cubic yttrium oxide (space group Ia$\bar{3}$, no. 206), O self-interstitial next to a Hf dopant on an Y site (O$_\text{i}$–Hf$_\text{Y}$), charge state -1, C1 symmetry by RPBE at r2SCAN's lattice -> bond length r(O–Hf) in the defect centre 2.072 angstrom